Computed values

| formula | space group | system | functional | result |
|---|---|---|---|---|
| RhIr2O6 | P4_2/mnm, #136 | - | r2SCAN | density 10.21 g/cm³; cohesive energy 5.06 eV/atom; states at Fermi level 0.40 per eV per atom |
| LaAlN2 | Pmmn | no spin | r²SCAN+rVV10 | density 6.14 g/cm³; cohesive energy 5.96 eV/atom |